Calculated properties

Task: estimate the r2SCAN result for a neutral vacant Zr site in ZrAuCu₄ (F4̄3m, #216) (supercell size: 24 atoms, reference: pure elements).
Answer: defect formation energy 3.27 eV

Task: estimate the PBEsol result for a neutral vacant Sb site in Na₃Ba₃AsSb₂ (P6̄2m, #189) (supercell size: 27 atoms, reference: pure elements).
Answer: defect formation energy 3.50 eV

Q: What does LDA give for a neutral vacant Zn site (site 2 of 5) in MgZn₅S₅Te (P3m1, #156) (supercell size: 48 atoms, reference: pure elements) (remark: doubtful: it includes the strain energy of another functional's geometry)?
A: The defect formation energy is 2.99 eV.

Task: estimate the PBEsol result for neutral Sb on the Cu site in AgCuSbS₄ (Imma, #74) (supercell size: 28 atoms, reference: pure elements).
Answer: defect formation energy 0.13 eV

Q: What does SCAN+rVV10 give for a neutral native H interstitial in phosphonium bromide (P4/nmm, #129) (supercell size: 48 atoms, reference: pure elements) (remark: doubtful: it includes the strain energy of another functional's geometry)?
A: The defect formation energy is 2.43 eV.

Q: What does PBEsol give for a neutral vacant Sn site (next to 6 Mg and 6 Sn) in MgSn₂ (R32, #155) (supercell size: 24 atoms, chemical potential limit: Sn-rich)?
A: The defect formation energy is 0.57 eV.

Task: estimate the LDA result for a neutral vacant In site (site 2 of 3) in In₂GaN₃ (P4̄m2, #115) (supercell size: 48 atoms, reference: pure elements) (remark: doubtful: it includes the strain energy of another functional's geometry).
Answer: defect formation energy 6.55 eV

Q: What does PET-OMat-S (machine-learned potential) give for a neutral vacant Ti site in Ti₃Ga₂N (P4₁32, #213) (supercell size: 24 atoms, reference: pure elements)?
A: The defect formation energy is 2.71 eV.

Task: estimate the HSE06 result for a neutral Ta vacancy in a sheet of PtTa2Se6 (27-atom cell, from the pure elements) (remark: doubtful: it includes the strain energy of another functional's geometry).
Answer: defect formation energy 5.78 eV

Q: What does SevenNet-l3i5 (machine-learned potential) give for a neutral vacant As site (site 3 of 3) in Ca₂NbNi₃As₄ (P4̄m2, #115) (supercell size: 30 atoms, reference: pure elements)?
A: The defect formation energy is 3.34 eV.

Q: What does MACE-MPA-0 (machine-learned potential) give for a neutral vacant Sb site in Ga₄PAs₂Sb (Pm, #6) (supercell size: 32 atoms, reference: pure elements)?
A: The defect formation energy is 1.80 eV.

Q: What does AM05 give for a neutral Nb vacancy (site 6 of 6) in Nb4AsP3 (Pmm2) (32-atom cell, from the pure elements) (remark: doubtful: it includes the strain energy of another functional's geometry)?
A: The defect formation energy is 4.82 eV.

Task: estimate the PBEsol result for a neutral N vacancy (site 4 of 4) in Hf2ZrNbN4 (Pmm2) (32-atom cell, from the pure elements).
Answer: defect formation energy 3.46 eV

Q: What does r2SCAN+rVV10 give for neutral Te on the Zn site (next to 2 S and 2 Te) in Zn₃STe₂ (C222, #21) (supercell size: 24 atoms, reference: pure elements)?
A: The defect formation energy is 2.37 eV.

Q: What does HSE06 give for a neutral vacant As site in Rh₂AsBi (P2₁/c, #14) (supercell size: 32 atoms, reference: pure elements) (remark: doubtful: it includes the strain energy of another functional's geometry)?
A: The defect formation energy is 2.70 eV.

Task: estimate the AM05 result for a neutral vacant Co site in Mo₂Ru₃Co₃ (P6̄m2, #187) (supercell size: 24 atoms, reference: pure elements) (remark: doubtful: it includes the strain energy of another functional's geometry).
Answer: defect formation energy 2.67 eV

Task: estimate the r2SCAN result for a neutral vacant O site (next to 2 Ni and 2 Ti) in NiTi₂O₅ (Cmcm, #63) (supercell size: 48 atoms, reference: pure elements).
Answer: defect formation energy 4.93 eV

Task: estimate the BEEF-vdW result for neutral W on the Nb site (site 4 of 6) in Nb₁₄WRh (Cmmm, #65) (supercell size: 32 atoms, reference: pure elements) (remark: doubtful: it includes the strain energy of another functional's geometry).
Answer: defect formation energy 0.20 eV

Task: estimate the LDA result for a neutral Zr vacancy in Zr6CN2 (P-31m) (27-atom cell, from the pure elements) (remark: doubtful: it includes the strain energy of another functional's geometry).
Answer: defect formation energy 4.09 eV

Task: estimate the HSE06 result for neutral Si on the S site in Sc₃SiS₂ (Immm, #71) (supercell size: 30 atoms, reference: pure elements) (remark: doubtful: it includes the strain energy of another functional's geometry).
Answer: defect formation energy 2.76 eV

Q: What does r2SCAN give for a neutral W-on-Ta antisite in TaNb3W2C3 (P3m1) (36-atom cell, from the pure elements)?
A: The defect formation energy is 1.07 eV.

Task: estimate the r2SCAN result for a neutral In vacancy (site 4 of 4) in In4Al4P3As5 (Cm) (32-atom cell, from the pure elements).
Answer: defect formation energy 4.09 eV

Q: What does r2SCAN give for a neutral vacant Al site (site 4 of 4) in FeAl₅ (P2₁/m, #11) (supercell size: 36 atoms, chemical potential limit: Fe-rich)?
A: The defect formation energy is 1.75 eV.

Task: estimate the r2SCAN+rVV10 result for a neutral vacant S site (next to 2 Cr and 1 Ta) in Ta₂CrS₆ (C2/m, #12) (supercell size: 36 atoms, reference: pure elements).
Answer: defect formation energy 2.68 eV

Task: estimate the SevenNet-l3i5 (machine-learned potential) result for a neutral vacant O site in Zr₂O (P3̄m1, #164) (supercell size: 27 atoms, chemical potential limit: O-rich) (remark: doubtful: it relaxed to a cell whose proportions differ from the given one's by over 8%).
Answer: defect formation energy 4.51 eV

Task: estimate the HSE06 result for a neutral Y vacancy (20-fold site) in Y3Ir7Ni2 (C2/m) (36-atom cell, from the pure elements) (remark: doubtful: it includes the strain energy of another functional's geometry).
Answer: defect formation energy 5.94 eV

Task: estimate the PET-OMat-S (machine-learned potential) result for a neutral vacant Se site (site 1 of 3) in Y₆BiSe₅ (C2/m, #12) (supercell size: 36 atoms, reference: pure elements).
Answer: defect formation energy 3.73 eV

Q: What does LDA give for a neutral interstitial H atom in CaInAlS₄ (Cmcm, #63) (supercell size: 28 atoms, reference: pure elements) (remark: doubtful: it includes the strain energy of another functional's geometry)?
A: The defect formation energy is 0.54 eV.

Q: What does MS-PBEl give for neutral Ga on the Hf site (site 1 of 2) in Hf₄GaAsN₂ (P6̄m2, #187) (supercell size: 32 atoms, reference: pure elements) (remark: doubtful: it includes the strain energy of another functional's geometry)?
A: The defect formation energy is 4.03 eV.

Task: estimate the HSE06 result for a neutral C vacancy (site 2 of 2) in Hf8C3N3S2 (P-3m1) (48-atom cell, from the pure elements) (remark: doubtful: it includes the strain energy of another functional's geometry).
Answer: defect formation energy 2.16 eV

Q: What does PBEsol give for a neutral Ni vacancy in MgHfNi4 (F-43m) (24-atom cell, from the pure elements)?
A: The defect formation energy is 2.08 eV.

Q: What does PBEsol give for a neutral Al-on-Ga antisite (site 4 of 4) in Ga4Al3N7 (Cm) (28-atom cell, from the pure elements)?
A: The defect formation energy is -1.73 eV.